crystal & symmetry & system & functional & remark & selenium–carbon distance for the 2 closest carbon neighbors [Å] & interatomic distance r(Se–C) to the 3rd closest C atom [Å] & 4th shortest Se–C interatomic distance [Å] \\
\hline
C & Fd-3m & substitutional Se dopant, uncharged & HSE06 hybrid DFT & from a small supercell, whose images affect the defect strongly; rough, as it relaxed to another structure than r2SCAN's; that move may be an artifact of one k-point; rough, as its distortion may be an artifact of one k-point & 1.80 & 1.85 & 1.87 \\